DFT results

According to PBEsol on rescaled r2SCAN geometries, O trapped at a vacancy of Ta in Ta2C [P-3m1] (O next to 5 Ta and 1 C, host C displaced off the lattice sites, including the vacancy's formation, O taken from O2 gas, removed Ta referred to the pure element) (remark: not checked against measurements) has a dissolution energy neglecting zero-point vibrations of 1.70 eV and an energy of solution corrected for zero-point vibrations using r2SCAN frequencies of 1.73 eV. At the r2SCAN+rVV10//rev-vdW-DF2 level, CH3CH2OH(a) → CH3CHOH(a) + H(a) on the Mo(110) surface with a preadsorbed oxygen density of 10.7 atoms/nm² (surface cell area 1.12 nm²) (remark: not checked against measurements; the layer rearranges into a lower form than its reference; the layer has a lower arrangement that the search missed) shows a reaction energy relative to isolated adsorbed species, without coadsorbate interactions of 0.07 eV. At the RPBE//rev-vdW-DF2 level, H transfer from adsorbed SiH3CH3 to the Ni/Si-terminated NiSi(010) surface (unit cell with b < a < c) to give SiH2CH3* and H* (remark: the barrier may be too low, as DFT didn't follow the whole path) shows an energy barrier for the surface reaction from the adsorbed initial state of 0.14 eV and a transition-state energy referenced to the vapor-phase reactant of -0.04 eV. According to PBEsol ΔSCF on r2SCAN+rVV10 geometries, a C atom (in a molecule with no bond to the surface; bonded to 3 H and C) of intact adsorbed Si(nPr)(OMe)3 on α-cristobalite SiO2(101) with 2.4 OSiMe3 and 2.4 OH per nm² (coverage 0.61 per nm²) (remark: not checked against measurements; one of several forms of this termination) has a core-level C 1s binding-energy shift (relative to C bonded to 3 H and C in gaseous Si(nPr)(OMe)3) of -0.37 eV. According to PBEsol on r2SCAN geometries, a single W interstitial in a-C:H with 36% H content (ensemble mean over amorphous models, lowest-energy site in each) (remark: not checked against measurements; the glass is a bond-switching model; an electronic state is unsure) has an E(1+/0) - E_VBM of 0.05 eV. According to r2SCAN-D4/SMD//B3LYP-D4 with no outer waters and a literature proton hydration energy, the formation of neutral [Y(SO4)(OH)(H2O)6] and H⁺ from the [Y(SO4)(H2O)7]⁺ cation in water (ligand, in any protonation state: sulfate) (remark: the same calculation in ωB97M-V/SMD missed its lab check; the method's mean absolute error on like measurements is 4.0 log units) has an acidity constant pK_a at 25 °C of 9.3. At the PBEsol level, BaTiO3 [P4mm] (tetragonal perovskite structure, in shear on (010) along [101], other stresses relaxed) (remark: in r2SCAN the structure is unstable, or nearly so, even before it's strained; the structure may change to another form before the highest stress) shows a Cauchy shear stress τ under 1.92% shear deformation of 1.72 GPa, a Cauchy shear stress τ under 2.4% shear deformation of 2.28 GPa, a Cauchy shear stress τ under 3.5% shear deformation of 3.38 GPa, a Cauchy shear stress τ under 7% shear deformation of 6.67 GPa, a Cauchy shear stress τ under 10.5% shear deformation of 9.19 GPa and a Cauchy shear stress τ under 14% shear deformation of 10.5 GPa. At the rev-vdW-DF2 level, Hf(CH3)(ads) → Hf(CH2)(ads) + H(ads) on HfN(100) with mixed Hf/N termination (remark: this method puts whole depositions too far uphill) shows a reaction energy relative to isolated adsorbed species, without coadsorbate interactions of -0.10 eV. At the DD-r2SCAN level, Mg on Si's site next to interstitial H in 4H-SiC [P63mc] (in its lowest form at each charge) (remark: not checked against measurements) shows an E(0/1-) - E_VBM of 0.87 eV, a pressure coefficient of the (0/-1) charge transition level with respect to the valence band edge of 1 meV/GPa and a d[E_C − ε(0/-1)]/dP of 1 meV/GPa. According to r²SCAN, vacancy-mediated silver diffusion in HfB2 (hafnium diboride) [P6/mmm] (substituting for Hf, as a complex with a vacant Hf site) (remark: this method missed its lab check; may not be converged with the cell's size) has an extrinsic diffusion activation energy (fixed vacancy concentration) of 5.13 eV. According to rev-vdW-DF2, H(ads) on NiSi2(111) (Si termination, Cl precoverage 9.5 nm⁻²) (surface cell area 1.15 nm²) (remark: the surface itself rearranges) has a net QTAIM charge on the adsorbate of -0.52 e, a work function change upon adsorption, ΔΦ of -0.10 eV and a maximum harmonic vibrational wavenumber of the adsorbate of 1582 cm⁻¹. At the PBEsol on HSE06 geometries level, a pair made of sodium incorporated on the magnesium sublattice and a magnesium-site vacancy in rock-salt magnesium monoxide (charge 0, spin 3/2, about Cs symmetry, nucleus: Na with 6 O at 2.21 to 2.25 Å, part of the defect, 2.25 Å from the atom with the most spin) (remark: the isotropic part lacks core polarization) shows an isotropic part of the sodium-23 hyperfine tensor of -3.14 MHz and an anisotropic ²³Na hyperfine constant b (A∥ = a + 2b) of -0.35 MHz. According to HSE06, Au on Sn's site in rutile SnO2 [P42/mnm] (charge -1, spin 1, about D2h symmetry, nucleus: Sn with 6 O at 2.02 to 2.08 Å, 3.2 Å from the atom with the most spin, mean of 2 alike) (remark: the ground state is unsure) has a local spin population from Voronoi analysis of 0.002 electrons, a s contribution to the site's PAW-sphere spin magnetisation of -0.003 electrons, a site-projected net spin of p character (PAW sphere) of 0.002 electrons, a d-projected spin magnetization within the atom's PAW sphere of 0.001 electrons and a N_f↑ − N_f↓ in the atom's PAW sphere of 0.001 electrons. At the rev-vdW-DF2 level, the band of the Hf-Cl stretch of Cl bonded to Hf (one mode per cell) at the reacting site after the step O-H* + (O)2HfCl2* → (O)3HfCl* + HCl (earlier: HfCl4 binds at O-H and loses Cl as HCl, then the grafted group loses Cl as HCl to another O-H; one surface proton had also moved) on hydroxylated (001) surface of monoclinic HfO2 with 7.6 bridging OH groups per nm² (cell area 1.1 nm²) (remark: the product may have lower forms) shows an average length of the stretching bonds of 2.366 Å. According to r²SCAN, interstitial H (charge +1) in amorphous gallium zinc oxide with an atomic Ga:Zn ratio of 1:5 (remark: not checked against measurements; a learned potential made the glass; without the cell's charged background, about 0.2 eV higher per unit of positive charge; with the core hole its sign may differ; some sites include a lasting rearrangement of the glass) has an initial-state ΔE_B(O 1s) (mean for non-hydroxyl O within 4 Å of the defect, referenced to the same atoms in the defect-free cell, averaged over 28 sites) of 0.08 eV, an initial-state O 1s core-electron binding energy shift (ΔCEBE) from the same atoms in the defect-free host, averaged over non-hydroxyl O within 4 Å of the defect, minimum of 28 sites sampled of -0.10 eV and an initial-state O 1s BE shift (avg. over non-OH O within 4 Å of the defect vs. same atoms without it, max. of 28 sites) of 0.21 eV. At the r2SCAN+rVV10 level, the etch step (*N)2(*NH)SiF + HF(g) → (*N)2SiF2···*NH2 (HF adding across the Si-N back bond (to *NH), with a neighbouring group of the surface as the proton's relay) on OH/NH-terminated β-Si3N4(0001) (6.0 OH/nm², 6.0 NH/nm²) (1.50 nm² surface cell) (remark: this method missed its lab check on barriers; the surface is metastable, as it has a lower form) shows a ΔE‡ relative to the adsorbed reactants of 1.26 eV.